Ta3LuO9 (Pnma) by DFT (PBEsol) => enthalpy of formation -3.07 eV/atom
Na6H2ClF3 (Cm) by r2SCAN meta-GGA => arithmetic mean of the Voigt and Reuss shear moduli 22.77 GPa, E_VRH 56.00 GPa, ν (Hill average) 0.229, v_L (polycrystal) 5.383 km s⁻¹, polycrystalline shear wave velocity 3.190 km s⁻¹